Calculated properties

Compound	Space group	Functional	DOS at the Fermi level (SOC included) [per eV per atom]
orthorhombic YAg2Sn intermetallic	Pmmn, orthorhombic	DFT-r2SCAN	0.39
Au5In	R32	DFT-r2SCAN	0.30